First-principles data

| compound | space group | case | functional | remark | result |
|---|---|---|---|---|---|
| Pca2_1 ZrO$_{2}$ (001) slab in vacuum (12 cation layers) | - | c-axis polarization, per 27 Å² cell: 1 extra OH⁻ on the positive side, 1 extra H⁺ on the negative side | PBEsol on r2SCAN+rVV10 geometries | not checked against measurements; rough, as the bare film leaves this phase | ΔE$_{rxn}$ per pair of charges added to the faces (clean-slab reference, H$_{2}$O consumed, exothermic if negative) -1.081 eV |
| pristine TiN (100) facet | - | surface Ti atom (bonded to 5 N, and to F of the adsorbate; 0.1 Å above the adsorbate-free surface's top heavy atom) beside reacted HF (split into F (on Ti) and H (on Ti)), 0.86 nm⁻² coverage | r2SCAN on r2SCAN+rVV10 geometries | other products may be lower | atoms-in-molecules (AIM) charge on Ti in the ground state 2.05 e; QTAIM charge of Ti in the presence of the core hole, including the hole's charge 1.68 e |
| wurtzite GaN doped with Ca on 12.5% of cation sites and charge-compensated by vacancies on 4.17% of the N sites | - | relaxed lattice parameters and positions (zero stress), one Ga$_{42}$Ca$_{6}$N$_{46}$ SQS, no configurational averaging | DFT (r2SCAN) | not checked against measurements; the gap is narrow, which makes responses unsure | kt2 (electromechanical coupling) 5.5 % |
| an O vacancy with added 2 F near the interface of amorphous Al2O3 on amorphous InGaZn4O7 | - | 6.4 Å into the amorphous InGaZn4O7 from interface 1 | hybrid DFT (HSE06) | one site in one model; not checked against measurements | interstitial-F binding energy (positive if bound) relative to 2 separate F_i 7.0 Å into amorphous InGaZn$_{4}$O$_{7}$, Fermi energy at the a-InGaZn$_{4}$O$_{7}$ CBM 0.70 eV |
| the aqueous oxidation of the Si-C bond of Si(OSiH3)3-CH3 (a cluster model of a low-k organosilicate) by H2O2 | - | 3 further explicit waters, etchant at 1 mol/L, multistep oxidation | ωB97M-V/C-PCM//B3LYP-D4 | this method missed its lab check | free energy of the pre-reaction complex with respect to the isolated reactants at 25 °C 34.2 kJ/mol; Gibbs free energy of the intermediate (adduct) relative to the separated reactants at 25 °C 115.9 kJ/mol; G$_{rel}$ of the product complex (25 °C, reference: infinitely separated reactants) -308.5 kJ/mol |
| A15 Mo$_{3}$Sn | Pm$\bar{3}$n | - | DFT-PBEsol | not checked against measurements | specific Sharvin conductance, (001) plane 0.780 ×10¹⁵ S/m²; specific Sharvin conductance, (110) plane 0.759 ×10¹⁵ S/m²; specific Sharvin conductance, (111) plane 0.758 ×10¹⁵ S/m²; average Sharvin conductance per unit area over all plane orientations 0.767 ×10¹⁵ S/m² |
| Y_Hf–V_O at the head-to-tail 90° (011) DW in o-HfO$_{2}$ (Pca21) | - | a twin that exchanges b and c, by the operation (a,c,b), charge +1, defect at (0.5, 0, 0.5) and (0.25, -0.25, 0.75) of the non-polar parent's cell, 3-fold O site, one defect per 74 Å² of wall, wall moving with oxygen staying in its cation tetrahedron | r2SCAN on r2SCAN+rVV10 geometries | not checked against measurements; the periodic cell distorts the wall's potential step; the wall slides freely from some places; only estimated from the clean wall's barrier; uncorrected for its images' field, which can attract the wall | overall barrier to wall passage through the defect, lower-barrier direction 0.971 eV; overall energy barrier for the domain wall to pass the defect, harder direction 1.049 eV |
| gaseous NbFCl2⁻ | - | quartet, anion of: dichlorofluoroniobium | B2GP-PLYP-D3(BJ)//ωB97X-D3(BJ) | the doublet is spin-contaminated, so the true gap may differ much | relative electronic energy of the doublet state (quartet = 0) 0.35 eV |